[DFT-PBEsol] LiIrF6 (R-3): ΔHf = -1.9 eV per atom
[DFT-PBEsol] zirconium hafnium oxide (ZrHfO₄) (P4/mmm): ΔHf = -3.5 eV per atom
[DFT-r2SCAN] yttrium lutetium oxide (YLuO₃) (P3m1): ΔHf = -3.8 eV per atom
[MACE-MPA-0 (machine-learned potential)] calcium magnesium sulfide (CaMgS₂) (R3̄m): ΔHf = -1.8 eV per atom
[DFT-PBE] Ru2PtCoSi4 (Pm): ΔHf = -0.6 eV per atom
[PET-MAD-S 1.6 (machine-learned potential)] ScB₃N₄ (Imm2) (remark: doubtful: it includes the strain energy of another functional's geometry): ΔHf = -1.1 eV per atom
[DFT-PBE] strontium ruthenium hafnium oxide (Sr₂RuHfO₆) (I4/m): ΔHf = -2.6 eV per atom
[DFT-PBE] Al₃PAs₂ (Cc) (remark: doubtful: it includes the strain energy of another functional's geometry): ΔHf = -0.5 eV per atom
[PET-OMAD-S (machine-learned potential)] In₂B₃P₅ (Imm2): ΔHf = -0.1 eV per atom
[PBEsol+D3(BJ)] sodium lithium telluride (NaLiTe₂) (P6₃/mmc) (remark: doubtful: it includes the strain energy of another functional's geometry): ΔHf = -0.6 eV per atom
[DFT-PBEsol] sodium bismuth niobium oxide (Na₂BiNbO₆) (R3): ΔHf = -1.9 eV per atom
[DFT-r2SCAN] tin antimonide (Sn₃Sb₄) (P6₃/m): ΔHf = 0.2 eV per atom
[DFT-PBE] Fe₆La₆As₁₂P₅ (Fmm2): ΔHf = -0.6 eV per atom
[LAK] HfP2S6 (Fdd2) (remark: doubtful: it includes the strain energy of another functional's geometry): ΔHf = -0.9 eV per atom
[DFT (LDA)] GST124 (R3̄m) (remark: doubtful: it includes the strain energy of another functional's geometry): ΔHf = 0.0 eV per atom; vs observed: formation enthalpy = -79.14 kJ/mol (layered tetradymite-like, 298 K, silver-saturated, extrapolated from 455-505 K, EMF of galvanic cells)
[DFT-PBEsol] lead niobium tin oxide (Pb₂NbSnO₆) (Pmm2): ΔHf = -1.8 eV per atom